Calculated properties

Within DFT-LDA, a substitutional zinc impurity at the nickel site (site 2 of 2) in orthorhombic CoNi₃Si₈ (cobalt nickel silicide) (Pmmm) (1-in-6 replacement) is found to have a near-Fermi-level density of states (DOS, window half-width ≈ 0.4 eV) of 0.293 states/eV per atom.
rhombohedral MnFeO₃ (manganese iron oxide) (R3c) was studied in LAK (remark: not the ground state), where its near-Fermi-level density of states (DOS, window half-width ≈ 0.4 eV) equals 0.509 states/eV per atom, its spin polarization ratio near the Fermi energy equals -31.32 % and its largest local spin magnetic moment μ_spin equals 4.124 μ_B.
Within r²SCAN, a substitutional arsenic impurity at the silicon site in orthorhombic Pt₃PdSi₂ (platinum palladium silicide) (C222) (dopant: As, 25%) is found to have a near-Fermi-level density of states (DOS, window half-width ≈ 0.4 eV) of 0.285 states/eV per atom.
A substitutional rubidium impurity at the barium site in tetragonal BaIr₂P₂ (barium iridium phosphide) (I4/mmm) (1-in-5 replacement) was studied in GGA-PBEsol, where its near-Fermi-level density of states (DOS, window half-width ≈ 0.4 eV) equals 0.429 states/eV per atom.